Computed values

Compound  Space group  Functional  Wavelength of the reflectance dip [nm]  Reflectivity at the dip wavelength [%]
Ta2Sr3O2N4  No. 139  DFT (r2SCAN)  600  23
Mg3Ru2Ga3  P-62m  DFT (r2SCAN)  400  41
LaPdBi  P63/mmc  r²SCAN+rVV10  460  42
SnIrZr  No. 189  DFT (r2SCAN)  660  47